Computed values

According to LAK on r²SCAN geometries, an O atom (bonded to 1 In and 2 Zn; 2.84 Å from the defect) at an O vacancy holding one H (charge -1; as H on metal; the missing O was bonded to 4 Zn; nearest metals Zn at 1.6 Å, Zn at 1.8 Å, Zn at 1.8 Å, Zn at 2.3 Å and Zn at 3.1 Å) in amorphous mixed oxide of indium, gallium and zinc in the atomic proportions 1:3:6 (remark: such values missed their lab check; a learned potential made the glass; metals trap two of the electrons, and in HSE06 such forms are almost never as stable as charge +1) has an electric quadrupole coupling constant C_Q of the O-17 nucleus of 4.64 MHz.
According to r²SCAN+rVV10, a shorted capacitor of tetragonal (P4mm) BaTiO3 (001) between Pt(001) electrodes (17 cation planes thick, ending in BaO, fcc Pt strained to fit the film, abrupt single-domain model, with Ca in place of all the outermost cations at its top interface, polarized away from the top interface, reached by spontaneous reversal from the opposite polarity, at the interface that the polarization points toward) (remark: not checked against measurements) has an out-of-plane separation Δz between the film's outermost cations and the electrode's terminating plane of 3.13 angstrom, an interface-plane rumpling on the electrode side of 0.04 angstrom, a Bader charge per unit area of the electrode half nearer the interface of -1.68 e/nm², a mean O Bader charge (outermost O sites of the film) of -1.23 e and a greatest out-of-plane protrusion of the film's O atoms past its interfacial cation layer of -0.16 angstrom.
At the PW6B95-D3(BJ)//ωB97X-D3(BJ) level, the gas-phase ligand exchange W(CH3)6 + Si2H6 → WH(CH3)5 + CH3SiH2SiH3 (remark: not checked against measurements) shows a Δ‡H at 298 K (singlet PES, referenced to separated reactants) of 46.5 kJ mol⁻¹.
According to G0W0@ωB97X-D3(BJ)//ωB97X-D3(BJ), gaseous B(OH) (name: hydroxoboron) (remark: not checked against measurements) has a vertical ionization energy from occupied level 4 (counted from the HOMO, degenerate levels as one) of 21.4 eV and a vertical ionization energy from occupied level 5 (counted from the HOMO, degenerate levels as one) of 34.1 eV.
At the ωB97M-V/SMD//B3LYP-D4 level, hydrolysis of Si(C$_{2}$H$_{5}$)(CH$_{3}$)$_{2}$-OSiH$_{3}$ at the Si-O bond by H2O in water (cluster model of a silylated oxide or low-k film) (3 further explicit waters, in pure water, direct path with no adduct) (remark: this method missed its lab check) shows a ΔE$_{el}$(separated reactants → reactant complex) of -27.0 kJ mol⁻¹, an electronic energy of the transition state relative to the separated reactants (Si-O forms and Si-O breaks) of 98.0 kJ/mol and a product complex (PC) electronic energy relative to infinitely separated reactants of -15.8 kJ mol⁻¹.
At the LAK on r²SCAN geometries level, a Zn atom (bonded to 4 O at 1.89 to 2.04 Å) in amorphous Ga-Zn oxide (Ga:Zn = 1:5) (defect-free, quenched sample 3) (remark: such values missed their lab check; a learned potential made the glass) shows an electric quadrupole interaction constant C_Q(⁶⁷Zn) of -20.8 MHz.
At the DD-PBE0 on HSE06 geometries level, the complex formed by C replacing O and La replacing Hf in m-hafnium dioxide (charge 0, spin 1/2, on the O site with 4 Hf at a mean 2.20 Å, about C1 symmetry) shows a sum of C atomic spin populations of 0.59 electrons, a sum of Hf atomic spin populations of 0.08 electrons, a sum of La atomic spin populations of 0.03 electrons and a sum of O atomic spin populations of 0.30 electrons.
At the RPBE on rescaled rev-vdW-DF2 geometries level, atomic F on the Al-terminated θ-CuAl2(001) surface (1.4 F atoms/nm², most stable site) (remark: the same calculation in rev-vdW-DF2 missed its lab check on pure metals; not fully relaxed) shows an adsorption energy of F from gaseous HF with release of ½ H$_{2}$(g), negative for exothermic adsorption of -1.57 eV.
According to DLPNO-CCSD(T)/CBS//B3LYP-D4 plus ωB97M-V/SMD solvation, the aqueous cleavage of the Si-As bond of SiF3-AsH2 (a cluster model of arsenic-doped silicon) by OH⁻ (3 further explicit waters, etchant at 1 mol/L, associative path) (remark: this method missed its lab check; no saddle was found, so a constrained structure stands in for it) has a Gibbs energy of activation for TS1 measured from the separated reactants (Si-O formation and H transfer, 25 °C) of 42.1 kJ mol⁻¹.
At the r²SCAN molecular dynamics level, the recoil ejection of SiBr from the surface of Si(100)-(2×1), with one Br on each dimer atom (kick along the outward normal to the group SiBr as a whole, which has 3 Si-Si bonds to the surface and whose Si lies 2.10 Å below the highest atom, 1.18 nm² cell at 0 K, one trajectory after a recoil of 17.36 eV) shows an increase in potential energy at t = 77.09 fs of 8.23 eV, an increase in potential energy at t = 90.5 fs of 8.71 eV and an increase in potential energy at t = 103.54 fs of 8.65 eV.
At the HSE06 level, the complex formed by Ca replacing Al and an Al vacancy defect in wurtzite aluminium nitride (net spin 0 μB at charge 0 and 1 μB at charge -1) (remark: a lower electronic state was found; from an extrapolated curve; such barriers missed their lab check, and real ones can be far lower) shows a classical electron capture barrier at charge 0 from the configuration coordinate diagram of 1.66 eV.
At the optB86b-vdW on r²SCAN geometries level, dissolved Re in NiAl (nickel monoaluminide) (Pm-3m) (rich limits set by the pure elements or spontaneous vacancies, ignoring other compounds) (remark: the same calculation in r2SCAN missed its lab check) shows an equilibrium activation energy for diffusion by the Ni vacancy mechanism, relative to its most stable site (Ni-rich limit) of 4.50 eV and an activation energy for Ni-vacancy-mediated diffusion at equilibrium under Al-rich conditions, referenced to the most stable site of 3.34 eV.
At the r2SCAN level, the Mo interstitial in wurtzite gallium(III) nitride (charge +4) shows a Bader charge of one N atom 1.8 Å from the defect center of -1.28 e, a ⟨q$_{Bader}$⟩ over 2 N atoms at 2.2 Å from the defect centre of -1.58 e, a ⟨q$_{Bader}$⟩ over 2 N atoms at 2.3 Å from the defect centre of -1.59 e, a Bader charge of one Ga atom 2.4 Å from the defect center of 1.50 e, a ⟨q$_{Bader}$⟩ over 4 Ga atoms at 2.6 Å from the defect centre of 1.57 e and a Bader charge of one N atom 2.9 Å from the defect center of -1.61 e.
According to r2SCAN, the F-O pair (F off-centre on a vacant Ir site and O off-centre on a vacant Ir site) in Ir (iridium) (Fm-3m) (108-site supercell, 2.56 Å apart, on lattice sites 2.72 Å apart, sharing no host neighbours, F beside 2 Ir, O beside 3 Ir) (remark: this method missed its lab check on indium's pairs in Cu and Ag; may include binding to the vacancies beside the guests; the interaction reaches far, so further shells and periodic images may matter) has a binding energy E$_{b}$ (positive values indicate an attractive interaction) of 1.393 eV.
At the RPBE + transition-state theory with a kT/h prefactor level, Si_2O≡Si dangling bond near the interface in Si(001)/SiO$_{2}$/Al$_{2}$O$_{3}$ (0.5 Å into the Si from interface 1, the upper (001) face of Si against SiO2, total charge 0, reaction: Si• + H2 → Si-H + H) (remark: one path at one site in one model; the released atom ends up bonded, not free; the same calculation in HSE06 missed its lab check) shows a common logarithm of the forward rate coefficient in s⁻¹, with zero-point correction, at 125 °C of 3.2, a common logarithm of the forward rate coefficient in s⁻¹, with zero-point correction, at 400 °C of 7.4, a common logarithm of the zero-point-corrected back-reaction rate in s⁻¹ at 125 °C of 3.6 and a common logarithm of the zero-point-corrected back-reaction rate in s⁻¹ at 400 °C of 7.6.
At the BEEF-vdW on rescaled rev-vdW-DF2 geometries level, atomic B on the Ni-terminated δ-Ni2Si(100) surface (axes b < a < c, 1.9 B atoms/nm², most stable site) (remark: the same calculation in rev-vdW-DF2 missed its lab check on pure metals; the clean slab may be magnetic) shows a binding energy of B to the surface with respect to gaseous BH$_{3}$ minus 3/2 H$_{2}$ (negative when exothermic) of -0.20 eV.